* gas-phase reaction Rh(hfac)3 → Rh(hfac)2 + hfac, hfac: hexafluoroacetylacetonato: ωB97M-V//PBE0-D3(BJ) (remark: not checked against measurements) bond dissociation enthalpy at 298 K 293.9 kJ mol⁻¹, Gibbs energy change on reaction at 298 K and 1 bar 220 kJ mol⁻¹, Gibbs energy change on reaction at 500 K and 1 bar 168 kJ mol⁻¹, Gibbs energy change on reaction at 700 K and 1 bar 117 kJ mol⁻¹
* a-InGaZnO$_4$ cooled at a rate of 3 × 10¹² K/s, O atom (bonded to 1 In, 1 Ga and 1 Zn; 2.12 Å from the defect) at an O vacancy (charge +2; the missing O was bonded to 1 Ga and 2 Zn; nearest metals Ga at 2.0 Å, Zn at 2.1 Å, Zn at 2.7 Å, Ga at 3.1 Å and Ga at 3.1 Å): r2SCAN (remark: not checked against measurements; a learned potential made the glass; the structure isn't a minimum in HSE06; includes a lasting rearrangement of the glass; without the cell's charged background, about 0.2 eV higher per unit of positive charge; with the core hole its sign may differ) ΔE$_B$(O 1s, initial state) with respect to the pristine-film O average 0.09 eV, change in the atom's initial-state O 1s binding energy on introducing the defect 0.10 eV
* Zn adatom on a free-standing 1H-WSe$_2$ monolayer with a V_Se2 column vacancy (top and bottom Se of the same column missing): HSE06+rVV10 on r²SCAN+rVV10 geometries (remark: the same calculation in r2SCAN+rVV10 missed its lab check) depth of the deepest binding site below the free-atom energy (positive if bound) 0.36 eV, relative energy of the permeation transition state (reference: isolated atom) 1.52 eV, most favorable site energy, adatom on the perfect sheet as reference -0.15 eV, relative energy of the pass-through transition state (zero: adatom on pristine sheet) 1.73 eV
* Ag in place of one Ni atom in the top plane of the Ni-terminated δ-Ni2Si(100) surface, axes b < a < c: RPBE on rescaled rev-vdW-DF2 geometries (remark: the same calculation in rev-vdW-DF2 missed its lab check on pure metals; the clean slab may be magnetic) Ag-for-Ni substitutional energy E$_{subst}$ (reference states: pure solid Ag, pure ferromagnetic solid Ni) 0.31 eV
* Sr single atom + V_S(top) in free-standing 1H-WS$_2$ monolayer, activated state for permeation through the membrane: r²SCAN+rVV10 E$_{def}$ of the sheet 8.24 eV
* bare TiN(100) versus amorphous SiO$_2$ with 4.1 OH per nm², initial uptake of (cyclopentadienyl)trimethoxohafnium with no inhibitor, precursor gas at 10 Pa: transition-state theory on optB88-vdW//r²SCAN+rVV10 (no better than guessing on published processes) (remark: r2SCAN+rVV10 missed its lab check on sticking probabilities; first steps on ideal surfaces, not a film's selectivity; one patch of a glass that a learned potential made; the slab has a lower form; this approach missed its lab check on selectivity; uptake on TiN(100) may be too high) orders of magnitude in uptake-rate ratio, TiN(100) over SiO$_2$, at 150 °C 0.0, orders of magnitude in uptake-rate ratio, TiN(100) over SiO$_2$, at 250 °C 0.0, orders of magnitude in uptake-rate ratio, TiN(100) over SiO$_2$, at 350 °C 0.1
* GeSi$_3$ in P$\bar{4}$m2, fluorine at an interstitial site (F$_\text{i}$), alloy with ordered site occupancies: r²SCAN with HSE06 band edges (remark: a lower state may be missing; this method missed its lab check) E(+/-) - E$_{VBM}$ 0.58 eV, E$_{CBM}$ - E(+/-) 0.35 eV
* amorphous SiO$_2$ with 4.1×10¹⁴ OH/cm², reaction O-H* + Ru(chd)(CO)3 → O-Ru(CO)3(chd·H)* (Ru(chd)(CO)3 = tricarbonyl(1,3-cyclohexadiene)ruthenium) at a full inhibitor layer of trimethoxy(propyl)silane (bound by Si(nPr)(OMe)3 + H* → SiC5H13O2* + CH4O; 2.8 per nm²), less one molecule per cell,, 1.45 nm² slab cell, gas phase at 10 Pa: transition-state theory on rev-vdW-DF2//r²SCAN+rVV10 (remark: not checked against measurements; one patch of a glass that a learned potential made; the slab has a lower form; with estimated vibrations) log10 k$_{fwd}$ (k$_{fwd}$ in s⁻¹, adsorbed reactant) at 250 °C -4.0
* Al$_3$Ta in I4/mmm, (211) slab, outer planes as cut: Al/Al/Al/Ta at depths of 0.0/0.4/0.8/1.3 Å, axes: 3.8 × 3.8 × 8.6 Å: r²SCAN+rVV10//rev-vdW-DF2 (remark: not checked against measurements) electron work function 4.28 eV; vs measured: Al3Ta (phase not stated): work function 3 eV (1500 K, approximate)
* Ga–N bond cleavage by aqueous H$_3$PO$_4$ in [Ga(OH)$_3$–NH$_2$]⁻ (a cluster model of GaN in alkaline solution), 3 additional explicit water molecules, 1 M etchant, pathway in which the metal first binds the incoming group: r²SCAN-D4/SMD//B3LYP-D4 (remark: this method missed its lab check; the change with temperature is unreliable; the metal has fewer neighbors than in many solids, so may react far more easily than its film; the metal may hold too few waters; ωB97M-V's barriers on metals are below measured ones) lg(k/s⁻¹) per bond from Eyring theory at 80 °C and c(etchant) = 1 mol/L 8.0, lg(k/s⁻¹) per bond from Eyring theory at 160 °C and c(etchant) = 1 mol/L 8.9
* hafnon (HfSiO$_4$), hydrogen-vacancy pair (H$_\text{i}$–V$_\text{O}$), charge -2, spin 1/2, about C1 symmetry, nucleus: O with 1 Si at 1.62 Å and 2 Hf at 2.09 to 2.27 Å, 2.27 Å from the atom with the most spin: PBEsol on HSE06 geometries a$_{iso}$(¹⁷O) -5.26 MHz, A$_{dip}$(¹⁷O) (A∥ = A$_{iso}$ + 2A_dip) -3.74 MHz, quadrupolar coupling constant χ of oxygen-17 -2.89 MHz, net spin within the atom's Voronoi cell 0.038 electrons
* WN in Pm-3m, Zn on N's site: optB86b-vdW on r²SCAN geometries (remark: not checked against measurements) dissolution energy of Zn with bulk Zn and N$_2$ as reference states 3.49 eV
* uncovered (110) face of tungsten, surface W atom (bonded to 10 W, and to S of the adsorbate; level with the adsorbate-free surface's top heavy atom; one of 2 alike) beside reacted MeSH (split into CH3S (on W) and H (on W)), surface coverage 0.88 nm⁻²: PBEsol ΔSCF on r²SCAN+rVV10 geometries (remark: its lab check passed, but had no case like this; other products may be lower) W 4f7/2 XPS peak position on a Fermi-referenced binding-energy scale calibrated with one measured line 31.19 eV, W 4f7/2 relative binding energy (substrate line set to zero) -0.20 eV
* inward diffusion of O at the Si-terminated C54-TiSi2(111) surface, axes a < b < c, 1.5 O atoms/nm², from its most stable site up to 2.15 Å deep to that 2.15 to 4.3 Å deep: r²SCAN+rVV10 + harmonic transition-state theory on rescaled rev-vdW-DF2 geometries and vibrations (remark: not checked against measurements; the clean surface is partly reconstructed) decadic logarithm of the 200 °C rate coefficient in s⁻¹ 6.4, decadic logarithm of the 300 °C rate coefficient in s⁻¹ 7.6, decadic logarithm of the 400 °C rate coefficient in s⁻¹ 8.4
* diamond-cubic Ge in Fd$\bar{3}$m, nitrogen on a lattice site (N$_\text{Ge}$), charge-state-specific ground-state geometry: HSE06 acceptor ionization energy (0/-) 0.38 eV, ∂(ε(0/-1) − E$_{VBM}$)/∂P 21 meV/GPa, ∂(E$_{CBM}$ − ε(0/-1))/∂P 30 meV/GPa
* otherwise H-covered diamond(111), reaction CH3* → CH2* + H* (decomposition of an adsorbed fragment; the group's H moves to a surface C atom that is two bonds from its site) at two neighbouring top atoms (C-CH3 and bare C), computational cell spanning 0.88 nm^2: transition-state theory on HSE06-D3(BJ)//r²SCAN+rVV10 (remark: r2SCAN+rVV10 missed its lab check on barriers) log10 of the first-order rate constant for barrier crossing in 1/s at 700 °C 7.0, log10 of the first-order rate constant for barrier crossing in 1/s at 900 °C 8.0, log10 of the first-order rate constant for barrier crossing in 1/s at 1100 °C 8.8